RbYO2 in R-3m; r²SCAN; mean Bader charge (Rb) 0.81 e; mean Bader charge (Y) 2.17 e; mean Bader charge (O) -1.49 e
CaLaH5 in I4_1md; r²SCAN; mean Bader charge (Ca) 1.51 e; mean Bader charge (La) 1.84 e; mean Bader charge (H) -0.67 e
YNiGa5 in P4/mmm; r²SCAN; mean Bader charge (Y) 1.49 e; mean Bader charge (Ni) -0.57 e; mean Bader charge (Ga) -0.18 e
Ag6NpCl12 in R-3; r2SCAN+U; mean Bader charge (Ag) 0.73 e; mean Bader charge (Np) 2.35 e; mean Bader charge (Cl) -0.56 e
La2Pd5Zn5 in Pmmm; r²SCAN; mean Bader charge (La) 1.55 e; mean Bader charge (Pd) -0.70 e; mean Bader charge (Zn) 0.08 e
needle-like strontium hafnium selenide in Pnma; r2SCAN+rVV10; mean Bader charge (Sr) 1.53 e; mean Bader charge (Hf) 2.11 e; mean Bader charge (Se) -1.21 e
Y3NiAu in C2/m; r²SCAN; mean Bader charge (Y) 1.36 e; mean Bader charge (Ni) -2.06 e; mean Bader charge (Au) -2.01 e
Zr2NiSi in P2_1/m; r²SCAN; mean Bader charge (Zr) 1.47 e; mean Bader charge (Ni) -1.52 e; mean Bader charge (Si) -1.42 e
Rb2LiCaBr5 in Cmc2_1; r2SCAN+rVV10; mean Bader charge (Rb) 0.84 e; mean Bader charge (Li) 0.90 e; mean Bader charge (Ca) 1.56 e; mean Bader charge (Br) -0.83 e
Y6Si2AsS3 in C2/m; r²SCAN; mean Bader charge (Y) 1.78 e; mean Bader charge (Si) -2.08 e; mean Bader charge (As) -1.88 e; mean Bader charge (S) -1.55 e
Ti4Zn3Ga in Pmmm; r²SCAN; mean Bader charge (Ti) 1.01 e; mean Bader charge (Zn) -0.97 e; mean Bader charge (Ga) -1.15 e
Li2LaAlO4 in I-42m; r²SCAN; mean Bader charge (Li) 0.89 e; mean Bader charge (La) 2.13 e; mean Bader charge (Al) 2.54 e; mean Bader charge (O) -1.61 e
Zr2TiTe4 in C2/m; r2SCAN+rVV10; mean Bader charge (Zr) 1.54 e; mean Bader charge (Ti) 1.29 e; mean Bader charge (Te) -1.09 e
LaAuAl3 in I4mm; r²SCAN; mean Bader charge (La) 1.45 e; mean Bader charge (Au) -3.09 e; mean Bader charge (Al) 0.55 e
PdAu2Bi in P4/mmm; r²SCAN; mean Bader charge (Pd) -0.03 e; mean Bader charge (Au) -0.36 e; mean Bader charge (Bi) 0.75 e
Mn3Co2RuAs3 in Amm2; r²SCAN; mean Bader charge (Mn) 0.89 e; mean Bader charge (Co) -0.03 e; mean Bader charge (Ru) -0.37 e; mean Bader charge (As) -0.74 e
Mn3CoRh12 in P4/mmm; r²SCAN; mean Bader charge (Mn) 0.92 e; mean Bader charge (Co) 0.51 e; mean Bader charge (Rh) -0.27 e
La3YMn4Si4 in P4mm; r²SCAN; mean Bader charge (La) 1.16 e; mean Bader charge (Y) 1.50 e; mean Bader charge (Mn) 0.34 e; mean Bader charge (Si) -1.58 e
Ru5Zn2B4 in Pbam; r²SCAN; mean Bader charge (Ru) -0.10 e; mean Bader charge (Zn) 0.61 e; mean Bader charge (B) -0.18 e
Cs2CoCrS4 in Fddd; r2SCAN+rVV10; mean Bader charge (Cs) 0.82 e; mean Bader charge (Co) 0.79 e; mean Bader charge (Cr) 1.29 e; mean Bader charge (S) -0.93 e
Ca2MgMoO6 in P21/c; r²SCAN; mean Bader charge (Ca) 1.61 e; mean Bader charge (Mg) 1.76 e; mean Bader charge (Mo) 2.87 e; mean Bader charge (O) -1.31 e
Pd2AuSi4 in R-3m; r²SCAN; mean Bader charge (Pd) -0.91 e; mean Bader charge (Au) -0.70 e; mean Bader charge (Si) 0.63 e
La2Sc2CBi2 in I4/mmm; r2SCAN+rVV10; mean Bader charge (La) 1.36 e; mean Bader charge (Sc) 1.55 e; mean Bader charge (C) -2.18 e; mean Bader charge (Bi) -1.82 e
Zr9Co2P4 in P4/mbm; r²SCAN; mean Bader charge (Zr) 1.06 e; mean Bader charge (Co) -1.08 e; mean Bader charge (P) -1.86 e